cubic Fe3Ir in Fm-3m
functional: GGA-PBEsol
density of states within about 0.4 eV of the Fermi level: 0.784 states/eV per atom
spin polarisation near the Fermi level: 1.04 %
largest spin moment on one atom: 2.760 μB

In3Ga3P4Sb2 in P1
functional: GGA-PBEsol
density of states within about 0.4 eV of the Fermi level: 0.081 states/eV per atom

Ti5Mo in P-1
functional: r²SCAN
density of states within about 0.4 eV of the Fermi level: 1.185 states/eV per atom

orthorhombic Pd4NiCuSn2 in Pmmm, Pt replacing Pd (site 1 of 3), doped with 25% platinum
functional: GGA-PBEsol
density of states within about 0.4 eV of the Fermi level: 0.387 states/eV per atom